{"formula": "LuCuIn", "sg": "P31m", "case": "Ca substituting for Lu, 1 in 9", "xc": "r2SCAN+rVV10", "remark": "doubtful: it includes the strain energy of another functional's geometry", "substitutional energy [eV]": 0.5}
{"formula": "monoclinic Hf2Pt3Se5Te5", "sg": "No. 8", "case": "chlorine dopant on a selenium site (site 1 of 5), 1 in 10", "xc": "r2SCAN+D3(BJ)", "substitutional energy [eV]": 0.1}
{"formula": "1T-NbSe2", "sg": "No. 164", "case": "strontium dopant on a niobium site, 1 in 9", "xc": "r2SCAN", "remark": "doubtful: it includes the strain energy of another functional's geometry", "substitutional energy [eV]": 0.2}
{"formula": "tetragonal AgCa4Pd", "sg": "No. 124", "case": "platinum dopant on a palladium site, 1 in 4", "xc": "HSE06", "substitutional energy [eV]": -0.5}